Calculated properties

S2SeZn3 (space group R3m, no. 160) by PBEsol -> calculated bandgap energy 1.54 eV
anti-K2NiF4-type As2Ca4O by HSE06 -> calculated bandgap energy 1.92 eV
Cd5MgO6 (space group P31m, no. 157) by HSE06@PBE -> calculated bandgap energy 1.50 eV
SnGe (space group P63/mmc), (10-10) surface, 10.7 Å film by PBE -> calculated bandgap energy 0.00 eV